DFT results

According to SevenNet-0 (machine-learned potential), Al₂SnTe (I-42d) has a B0 of 40 GPa.